First-principles data

InGaZnO₄ (amorphous, low density, 5.24 g/cm³), O atom (bonded to 2 In, 1 Ga and 1 Zn; 2.84 Å from the defect) at interstitial H (charge +1; as a hydroxyl; nearest metals Zn at 2.5 Å, Zn at 2.5 Å, In at 2.8 Å, In at 2.8 Å and Ga at 2.9 Å) by LAK on r²SCAN geometries (remark: such values missed their lab check; a learned potential made the glass; includes a lasting rearrangement of the glass) => ¹⁷O QCC (C_Q) 2.02 MHz
amorphous SiO₂ with 4.1 OH/nm², reaction imidazole → N2C3H3* + H* (by N-H scission, opening one of the surface's Si-O bonds), 1.45 nm² cell by r²SCAN+rVV10 (remark: one patch of a glass that a learned potential made; the slab has a lower form) => qB(reacting Si, TS) from Bader charge analysis 3.33 e, qB(reacting O, TS) from Bader charge analysis -1.56 e, qB(reacting H, TS) from Bader charge analysis 0.58 e